Simulation summary

compound, system, theory, remark, E_seg vs. substitutional solute in bulk IrAl (E_seg < 0: segregation favored) [eV]
substitutional Cl at the Ir site of the Σ5 (310)[001] symmetric tilt grain boundary in CsCl-type IrAl, "Ir substitutional site, 0.8 Å off the boundary plane, 1 solute/0.85 nm²", r2SCAN, not checked against measurements, -2.03